Computed values

At the r²SCAN+rVV10, for the best-conducting or the mean polarisation level, PdTe4Se3 (No. 166) shows an energy of the lowest plasmon for the best-conducting or the mean polarisation of 5.95 eV.
According to r²SCAN+rVV10, for the best-conducting or the mean polarisation, Sn4As3 (No. 166) (remark: above a zero of ε1 at 0.78 eV that is too damped to count) has an energy of the lowest plasmon for the best-conducting or the mean polarisation of 15.72 eV.